DFT results

monoclinic LaY2Ni4In2 [No. 12]; DFT-r2SCAN; spectral width of the hyperbolic regime 0.00 eV; mean imaginary dielectric constant ε₂ due to interband transitions at wavelengths of 800 to 2500 nm 37
orthorhombic Tl3Se2S [No. 71]; r2SCAN+rVV10; spectral width of the hyperbolic regime 0.40 eV; mean imaginary dielectric constant ε₂ due to interband transitions at wavelengths of 800 to 2500 nm 6.1
trigonal InNb6S8 [No. 147]; DFT-r2SCAN; spectral width of the hyperbolic regime 0.55 eV; mean imaginary dielectric constant ε₂ due to interband transitions at wavelengths of 800 to 2500 nm 7.3
orthorhombic CaAgAuAl2 [No. 44]; DFT-r2SCAN; spectral width of the hyperbolic regime 0.00 eV; mean imaginary dielectric constant ε₂ due to interband transitions at wavelengths of 800 to 2500 nm 25
monoclinic Y3Zn7Ga4 [No. 12]; DFT-r2SCAN; spectral width of the hyperbolic regime 0.00 eV; mean imaginary dielectric constant ε₂ due to interband transitions at wavelengths of 800 to 2500 nm 42
Sc4ZrAl5 [P4/mmm]; DFT-r2SCAN; spectral width of the hyperbolic regime 0.00 eV; mean imaginary dielectric constant ε₂ due to interband transitions at wavelengths of 800 to 2500 nm 25
orthorhombic LaAgAu [No. 51]; DFT-r2SCAN; spectral width of the hyperbolic regime 0.00 eV; mean imaginary dielectric constant ε₂ due to interband transitions at wavelengths of 800 to 2500 nm 39
rhombohedral Ca3Cu7Al2 [No. 166]; DFT-r2SCAN; spectral width of the hyperbolic regime 0.00 eV; mean imaginary dielectric constant ε₂ due to interband transitions at wavelengths of 800 to 2500 nm 56
hexagonal Zr4SbN2S [No. 187]; DFT-r2SCAN; spectral width of the hyperbolic regime 0.00 eV; mean imaginary dielectric constant ε₂ due to interband transitions at wavelengths of 800 to 2500 nm 37
Pd9Bi2Sb [P4/mmm]; DFT-r2SCAN; spectral width of the hyperbolic regime 0.00 eV; mean imaginary dielectric constant ε₂ due to interband transitions at wavelengths of 800 to 2500 nm 24
orthorhombic Ba3In8Bi3 [No. 71]; r2SCAN+rVV10; spectral width of the hyperbolic regime 0.00 eV; mean imaginary dielectric constant ε₂ due to interband transitions at wavelengths of 800 to 2500 nm 49
tetragonal Sc4RuCu [No. 123]; DFT-r2SCAN; spectral width of the hyperbolic regime 0.00 eV; mean imaginary dielectric constant ε₂ due to interband transitions at wavelengths of 800 to 2500 nm 39
tetragonal Sc2Pt2Sn [No. 127]; DFT-r2SCAN; spectral width of the hyperbolic regime 0.00 eV; mean imaginary dielectric constant ε₂ due to interband transitions at wavelengths of 800 to 2500 nm 39
tetragonal Ba2Rh3InSn4 [No. 115]; DFT-r2SCAN; spectral width of the hyperbolic regime 0.00 eV; mean imaginary dielectric constant ε₂ due to interband transitions at wavelengths of 800 to 2500 nm 31
Y2MgCu2 [Immm]; DFT-r2SCAN; spectral width of the hyperbolic regime 0.00 eV; mean imaginary dielectric constant ε₂ due to interband transitions at wavelengths of 800 to 2500 nm 34
Sr3Pt4Ga2 [C2/m]; DFT-r2SCAN; spectral width of the hyperbolic regime 0.00 eV; mean imaginary dielectric constant ε₂ due to interband transitions at wavelengths of 800 to 2500 nm 31